First-principles data

Ta₂ScYO₈ (P2), neutral oxygen vacancy (next to 1 Sc, 1 Ta and 1 Y), pure-element reservoirs, 24-atom supercell
functional: MACE-MPA-0 (machine-learned potential)
formation energy: 6.59 eV